1. ScPt2In2 in P-3m1: r2SCAN+rVV10 volume 19.8 A^3/atom
2. V4MoMn in P4/mmm: r2SCAN+rVV10 volume 13.2 A^3/atom
3. Ag16Cu8RuO4(PO4)7 in P1: DFT (r2SCAN) volume 12.8 A^3/atom
4. Ba7SrNb16O48 in Fmm2: r2SCANh volume 13.7 A^3/atom
5. defect chalcopyrite zinc gallium telluride in I-4: r2SCAN+rVV10 volume 30.2 A^3/atom
6. Sr2YAg5S6 in C2/m: DFT (r2SCAN) volume 22.1 A^3/atom
7. MgCd4Te5 in I-4m2: r2SCAN+rVV10 volume 34.4 A^3/atom
8. Rb4SiS4 in P42/nmc: r2SCAN+rVV10 volume 30.9 A^3/atom